At the PBEsol+U+V level, Co$_{2}$P$_{2}$O$_{7}$ in C2/m shows a fraction of d character at the top of the valence band in PBEsol+U+V of 8 %, a mean linear-response U of 7.90 eV and a mean linear-response V (metal–ligand) of 1.02 eV.
At the PBEsol+U+V level, Al$_{2}$MnO$_{4}$ spinel shows a fraction of d character at the top of the valence band in PBEsol+U+V of 23 %, a mean linear-response U of 6.84 eV and a mean linear-response V (metal–ligand) of 1.10 eV.
At the PBEsol+U+V level, HfFeF$_{6}$ in Immm shows a fraction of d character at the top of the valence band in PBEsol+U+V of 84 %, a mean linear-response U of 7.39 eV and a mean linear-response V (metal–ligand) of 1.41 eV.
At the PBEsol+U+V level, MnHfB$_{2}$O$_{6}$ in R-3 shows a fraction of d character at the top of the valence band in PBEsol+U+V of 21 %, a mean linear-response U of 6.55 eV and a mean linear-response V (metal–ligand) of 0.78 eV.